DFT results

formula	theory	result
oxygen on Re(0001)	r2SCAN (VASP, free layers: 2, k points: 12, layers: 6)	adsorption energy of oxygen at a coverage of 1/4 ML -3.73 eV; differential O adsorption energy from 1/4 to 1/2 ML -3.63 eV; work function shift at 1/4 ML coverage 0.06 eV; frequency of the oxygen vibration normal to the surface at 1/4 ML coverage 556 cm⁻¹
Si/amorphous Pt0.50Si0.50 interface (sample 2) with P in place of Si at site 1 of layer 1 (neighboring atoms: 2 Pt and 2 Si)	DFT (r2SCAN)	dopant-induced volume change 0.965 Å3; energy change remaining after removal of the dopant 0.00063 eV; magnitude of the irreversible volume change left after dopant removal 0.17 Å3
a (10-14) grain boundary in Ru with O in hole 1	LDA (Quantum ESPRESSO, on a learned potential's structure)	segregation energy per defect -2.55 eV; interfacial energy of the grain boundary 0.546 J/m²
a (10-14) grain boundary in Ru, second form, with C in hole 1 and C in hole 3 and S for its tight atom	PET-MAD (a learned potential)	segregation energy per defect -1.01 eV; interfacial energy of the grain boundary -0.155 J/m²; excess volume Vex 0.791 Å
Si/amorphous Ti0.50Si0.50 interface (sample 15) with B in place of Si at site 4 of layer 2 (neighboring atoms: 1 Ti and 4 Si)	a tunnelling model on r2SCAN (our DFT code, on VASP's structure)	base-10 logarithm of the contact resistivity in Ω·cm² -9.20
Σ5(310) grain boundary in Cu, second form, with its tight atom taken out	PET-MAD (a learned potential)	segregation energy per defect -1.61 eV; interfacial energy of the grain boundary 0.943 J/m²; excess volume Vex 0.298 Å
oxygen on a monolayer of Re on Pt on Re(0001) at +4% strain	PET-MAD (a learned potential)	adsorption energy of oxygen at a coverage of 1/4 ML -5.04 eV; differential O adsorption energy from 1/4 to 1/2 ML -4.83 eV; E_ads(O) from 1/2 to 1 ML -3.95 eV; frequency of the oxygen vibration normal to the surface at 1/4 ML coverage 481 cm⁻¹
Ga-for-Si substitution at plane 5, site 1 (4-fold coordinated by Si) in a-Ti0.50Si0.50-on-Si contact sample 7	a tunnelling model on HSE06+SOC	base-10 logarithm of the contact resistivity in Ω·cm² -9.37
Σ19(331) Cu grain boundary with C at interstitial site 1 and S at the loose substitutional site	r2SCAN (our DFT code, relaxing)	segregation energy per defect -0.51 eV; interfacial energy of the grain boundary -0.254 J/m²; excess volume Vex 2.13 Å; resistance-area product 0.9894 fΩ m²
S migration along Si²⁺–O–Si³⁺ at the Si(001)/SiO2 interface (model A, across site 26, Si–O–Si angle 157°)	PET-MAD (a learned potential)	E_f (relative to the atom in c-Si) 2.54 eV; total-energy change for the migration step 0.677 eV
chemisorbed O on 1 ML of Re on Ir-covered Pd(111) strained by -4.9%	r2SCAN (our DFT code, k points: 12)	adsorption energy of oxygen at a coverage of 1/4 ML -3.29 eV; differential O adsorption energy from 1/4 to 1/2 ML -3.20 eV; E_ads(O) from 1/2 to 1 ML -2.93 eV; frequency of the oxygen vibration normal to the surface at 1/4 ML coverage 571 cm⁻¹
O adsorbed on monolayer Pt on Ir(111) under +4% strain	PET-MAD (a learned potential)	adsorption energy of oxygen at a coverage of 1/4 ML -2.02 eV; differential O adsorption energy from 1/4 to 1/2 ML -1.43 eV; E_ads(O) from 1/2 to 1 ML -0.341 eV; frequency of the oxygen vibration normal to the surface at 1/4 ML coverage 420 cm⁻¹